| Formula | System | Method | Remark | Result |
|---|---|---|---|---|
| oxygen-vacancy–fluorine complex near the interface of an amorphous La2O3 film on amorphous SiO2 | 0.3 Å deep in a-SiO2, measured from interface 1 | r2SCAN | one site in one model; a metastable level in HSE06; the glass itself may hold the carrier; the same calculation in HSE06 missed its lab check | Fermi level above the amorphous La2O3 VBM at which charge states +1 and 0 have equal formation energy 3.73 eV |
| defect complex V_O + 2 H near the heterointerface of an amorphous La2O3 film on amorphous HfO2 | 0.5 Å deep in a-HfO2, measured from interface 1 | HSE06 | one site in one model; a metastable level; the passivant doesn't stay bonded at the defect; includes a wider rearrangement of the stack; its depth differs with its charge; this method missed its lab check | Fermi level above the amorphous La2O3 VBM at which charge states +4 and +3 have equal formation energy 3.48 eV; Fermi level above the amorphous La2O3 VBM at which charge states +3 and +2 have equal formation energy 1.15 eV |